Simulation summary

Crystal	Case	Theory	Remark	Result
amorphous InGaO_x (In/Ga = 3/1)	O atom (bonded to 2 In and 2 Ga; 2.63 Å from the defect) at interstitial H (charge -1; as H on metal; nearest metals In at 1.8 Å, In at 1.9 Å, Ga at 2.8 Å, Ga at 3.2 Å and In at 3.5 Å)	HSE06 on r²SCAN geometries	such values missed their lab check; a learned potential made the glass; usually not the lowest form at this charge	¹⁷O quadrupolar coupling constant C_Q 3.07 MHz
amorphous InGaZnO_x (In/Ga/Zn molar ratio 4/1/1)	O atom (bonded to 2 In and 1 Zn at 2.05 to 2.12 Å), melt-quench model no. 4, without defects	HSE06 on r²SCAN geometries	such values missed their lab check; a learned potential made the glass	¹⁷O quadrupolar coupling constant C_Q 4.77 MHz
amorphous InGaZnO_x (In/Ga/Zn molar ratio 10/1/1)	O atom (bonded to 2 In, 1 Ga and 1 Zn; 2.78 Å from the defect) at an O vacancy holding two H (charge +2; as one H on metal and a hydroxyl; the missing O was bonded to 3 In and 1 Zn; nearest metals In at 1.9 Å, In at 2.3 Å, Zn at 2.6 Å, In at 2.8 Å and In at 3.4 Å)	DFT (r2SCAN)	such values missed their lab check; a learned potential made the glass	¹⁷O quadrupolar coupling constant C_Q -3.16 MHz; electric-field-gradient (EFG) asymmetry η 0.82
amorphous InGaZnO_x (In/Ga/Zn molar ratio 2/1/1)	O atom (bonded to 1 In and 2 Ga at 1.80 to 2.20 Å), melt-quench model no. 5, without defects	LAK on r²SCAN geometries	such values missed their lab check; a learned potential made the glass	¹⁷O quadrupolar coupling constant C_Q 4.72 MHz
amorphous InGaZnO_x (In/Ga/Zn molar ratio 1/3/2)	O atom (bonded to 1 In, 2 Ga and 1 Zn; 2.91 Å from the defect) at interstitial H (charge -1; as H on metal; nearest metals Ga at 1.6 Å, Ga at 2.4 Å, Zn at 2.4 Å, Ga at 2.8 Å and Zn at 2.9 Å)	LAK on r²SCAN geometries	such values missed their lab check; a learned potential made the glass; usually not the lowest form at this charge; includes a lasting rearrangement of the glass	¹⁷O quadrupolar coupling constant C_Q 2.96 MHz
amorphous InGaZnO4 with a low mass density of 5.53 g cm⁻³	O atom (bonded to 1 In, 2 Ga and 1 Zn; 3.93 Å from the defect) at an O vacancy holding one H (charge -1; as H on metal; the missing O was bonded to 1 In and 2 Ga; nearest metals Ga at 1.6 Å, In at 2.3 Å, Ga at 2.6 Å, Zn at 3.5 Å and Ga at 3.5 Å)	DFT (r2SCAN)	such values missed their lab check; a learned potential made the glass; metals trap two of the electrons, and in HSE06 such forms are almost never as stable as charge +1; includes a lasting rearrangement of the glass	¹⁷O quadrupolar coupling constant C_Q 3.88 MHz; electric-field-gradient (EFG) asymmetry η 0.52
amorphous InGaZnO_x (In/Ga/Zn molar ratio 5/1/6)	O atom (bonded to 2 In and 1 Zn; 3.22 Å from the defect) at interstitial H (charge -1; as H on metal; nearest metals In at 1.8 Å, Zn at 2.2 Å, Zn at 2.5 Å, Zn at 3.2 Å and In at 3.3 Å)	LAK on r²SCAN geometries	such values missed their lab check; a learned potential made the glass; usually not the lowest form at this charge	¹⁷O quadrupolar coupling constant C_Q 2.72 MHz
amorphous InZnO_x (In/Zn = 1/3)	O atom (neighbours Zn at 1.91 Å (which has 3 O), Zn at 2.00 Å (4 O), Zn at 2.01 Å (4 O), In at 2.14 Å (5 O); 3.08 Å from the defect) at an O vacancy (charge +2; the missing O was bonded to 2 In and 2 Zn; nearest metals In at 2.2 Å, Zn at 2.5 Å, Zn at 2.5 Å, In at 2.7 Å and In at 3.2 Å)	HSE06 on r²SCAN geometries	such values missed their lab check; a learned potential made the glass	¹⁷O quadrupolar coupling constant C_Q 2.31 MHz; electric-field-gradient (EFG) asymmetry η 0.54
amorphous InZnO_x (In/Zn = 1/1)	O atom (bonded to 1 In and 3 Zn at 1.92 to 2.09 Å), melt-quench model no. 3, without defects	r²SCAN with semicore states	such values missed their lab check; a learned potential made the glass	¹⁷O quadrupolar coupling constant C_Q -2.01 MHz
amorphous InGaZnO_x (In/Ga/Zn molar ratio 1/1/2)	O atom (bonded to 1 In and 3 Zn; 2.99 Å from the defect) at interstitial H (charge -1; as H on metal; nearest metals Zn at 1.7 Å, Zn at 1.7 Å, Zn at 2.7 Å, In at 2.9 Å and Zn at 3.0 Å)	LAK on r²SCAN geometries	such values missed their lab check; a learned potential made the glass; usually not the lowest form at this charge	¹⁷O quadrupolar coupling constant C_Q 2.32 MHz
amorphous InGaO_x (In/Ga = 1/2)	O atom (bonded to 3 Ga; 3.08 Å from the defect) at an O vacancy (charge +2; the missing O was bonded to 1 In and 2 Ga; nearest metals Ga at 1.7 Å, Ga at 1.9 Å, In at 2.2 Å, In at 3.2 Å and Ga at 3.5 Å)	HSE06 on r²SCAN geometries	such values missed their lab check; a learned potential made the glass	¹⁷O quadrupolar coupling constant C_Q 6.36 MHz
amorphous GaZnO_x (Ga/Zn = 2/1)	O atom (bonded to 3 Ga; 2.22 Å from the defect) at an O vacancy holding two H (charge +2; as one H on metal and a hydroxyl; the missing O was bonded to 3 Ga; nearest metals Ga at 1.6 Å, Ga at 2.0 Å, Ga at 2.3 Å, Zn at 3.1 Å and Ga at 3.2 Å)	HSE06 on r²SCAN geometries	such values missed their lab check; a learned potential made the glass	¹⁷O quadrupolar coupling constant C_Q 5.74 MHz
amorphous Ga-Zn oxide (Ga:Zn = 5:1)	O atom (bonded to 3 Ga; 3.26 Å from the defect) at an O vacancy holding two H (charge 0; as two H on metals; the missing O was bonded to 2 Ga and 2 Zn; nearest metals Zn at 1.8 Å, Ga at 2.0 Å, Ga at 2.1 Å, Zn at 2.3 Å and Ga at 3.3 Å)	HSE06 on r²SCAN geometries	such values missed their lab check; a learned potential made the glass	¹⁷O quadrupolar coupling constant C_Q 5.93 MHz
amorphous In-Ga-Zn oxide (In:Ga:Zn = 1:1:4)	O atom (of a hydroxyl; neighbours Zn at 2.01 Å (which has 4 O), Zn at 2.02 Å (4 O), Zn at 2.17 Å (4 O); H at 0.974 Å; 0.97 Å from the defect) at an O vacancy holding two H (charge +2; as one H on metal and a hydroxyl; the missing O was bonded to 1 Ga and 2 Zn; nearest metals Ga at 1.8 Å, Zn at 1.9 Å, Zn at 2.9 Å, Ga at 3.3 Å and Zn at 3.4 Å)	LAK on r²SCAN geometries	such values missed their lab check; a learned potential made the glass	¹⁷O quadrupolar coupling constant C_Q -5.83 MHz; electric-field-gradient (EFG) asymmetry η 0.22
amorphous InZnO_x (In/Zn = 5/1)	O atom (bonded to 3 In; to 4 In without the defect; 2.99 Å from the defect) at interstitial H (charge +1; as a hydroxyl; nearest metals In at 2.5 Å, In at 2.7 Å, In at 2.8 Å, In at 2.8 Å and In at 2.9 Å)	HSE06 on r²SCAN geometries	such values missed their lab check; a learned potential made the glass; the sign means little, as η is near 1	¹⁷O quadrupolar coupling constant C_Q 2.42 MHz
amorphous In-Ga-Zn oxide (In:Ga:Zn = 5:1:3)	O atom (bonded to 4 In; 3.45 Å from the defect) at interstitial H (charge +1; as a hydroxyl; nearest metals Zn at 2.4 Å, In at 2.5 Å, In at 2.8 Å, In at 3.0 Å and In at 3.1 Å)	DFT (r2SCAN)	such values missed their lab check; a learned potential made the glass; the sign means little, as η is near 1	¹⁷O quadrupolar coupling constant C_Q 2.27 MHz; electric-field-gradient (EFG) asymmetry η 1